DFT results

Task: estimate the r2SCAN-L result for CsGeN (space group P4/nmm, #129).
Answer: mh* (harmonic average over directions) 2.382 m_0

Task: estimate the r2SCAN+D3(BJ) result for Hf2TiO5 (space group Cmc21, #36) (pressurized to 2 GPa).
Answer: theoretical band gap 0.42 eV